Computed values

| Crystal | Symmetry | Case | Method | Remark | Formation energy [eV] |
|---|---|---|---|---|---|
| ordered Zr$_{0.5}$Ti$_{0.5}$As | #160 | neutral As-on-Zr antisite defect, 28-atom cell, μ$_i$ = μ$_i$(pure element) | r²SCAN | - | 3.47 |
| TiMoAlC | P63mc | neutral C-on-Al antisite, 32-atom cell, from the pure elements | PET-OMAD-S (machine-learned potential) | - | 4.12 |
| IInTe | #12 | neutral In monovacancy, 36-atom cell, μ$_i$ = μ$_i$(pure element) | vdW-DF-cx | doubtful: it includes the strain energy of another functional's geometry | 2.68 |
| AuPd$_2$Pt$_9$ | #123 | neutral Pd-on-Pt antisite defect (site 2 of 4), 24-atom cell, μ$_i$ = μ$_i$(pure element) | PET-OMAD-S (machine-learned potential) | - | -0.04 |
| LaPdHg | P31m | neutral Hg vacancy, 27-atom cell, from the pure elements | PBEsol | - | 1.84 |
| Cd7HgSe8 | P3m1 | neutral Se vacancy (site 1 of 8), 48-atom cell, from the pure elements | PBEsol | - | 2.74 |
| Pd$_3$Sn | #139 | neutral interstitial H atom, Pd-rich environment, 32 atoms per supercell | AM05 | doubtful: it includes the strain energy of another functional's geometry | 0.25 |
| Al$_2$Co$_4$NbTi | #115 | neutral Nb monovacancy, 32-atom cell, μ$_i$ = μ$_i$(pure element) | r2SCAN+rVV10 | doubtful | 1.36 |
| Cu$_2$GdO$_4$ | #88 | neutral interstitial H atom, 28-atom cell, μ$_i$ = μ$_i$(pure element) | PET-OMat-S (machine-learned potential) | - | -0.04 |
| AlO$_6$Sr$_2$Zr | #225 | neutral Sr-on-Zr antisite defect, 40-atom cell, μ$_i$ = μ$_i$(pure element) | optB88-vdW | doubtful: it includes the strain energy of another functional's geometry | 9.59 |
| Rb2NbCl6 | Fm-3m | neutral Nb interstitial, 36-atom cell, from the pure elements | r2SCAN+SOC | doubtful: it includes the strain energy of another functional's geometry | 2.58 |
| TaWSe3Te | Imm2 | neutral Se-on-Te antisite, 24-atom cell, from the pure elements | LDA | doubtful: it includes the strain energy of another functional's geometry | -0.63 |